Task: estimate the ωB97M-V with measured sublimation enthalpies and rev-vdW-DF2's formation energy of the solid result for the reaction Sc(Me-amd)Cp2(g) + 3 AlH3(N(CH3)3)(g) → Al3Sc(s) + 30/11 CpH(g) + 24/11 N(CH3)3(g) + 31/11 HCN(g) + 89/11 H2(g) (Me-amd: N,N'-dimethylacetamidinate) (remark: this method missed its lab check).
Answer: enthalpy change of the reaction at 298 K 8.23 eV

Task: estimate the PBEsol result for a single Co adatom on a 1-ML pseudomorphic Cu overlayer on Ru(0001) (remark: not checked against measurements; the adatom is metastable, as it's lower once it enters or rearranges the surface; functionals disagree on its spin; the added element's arrangement is assumed).
Answer: Ed (hopping, easiest direction) 0.282 eV and exchange-mechanism migration barrier of the adatom at the surface 0.109 eV

Q: What does HISS give for the point defect Mo_Al in α-Al₂O₃ (net spin moment: 0 μB for charge -3, 1 μB for charge -4, metastable defect configuration for charge -3) (remark: a lower electronic state was found; an unsure charge correction; such barriers missed their lab check, and real ones can be far lower)?
A: The Eb,n (classical, CC diagram, q = -3 before capture) is 0.32 eV and the Marcus barrier for electron capture in charge state -3 is 0.32 eV.

Q: What does HSE06//r2SCAN+rVV10 give for the reaction H(surface) + HF(g) → F(surface) + H2(g) on Ge(100)-(2×1):H (one H on each dimer atom) with 6.3 H per nm² replaced by F (1.28 nm² surface cell) (remark: r2SCAN+rVV10 missed its lab check on metals)?
A: The integral reaction energy at this coverage, averaged from zero coverage is -0.08 eV and the mean ΔE_rxn from 4.7 nm⁻² up to this coverage is 0.04 eV.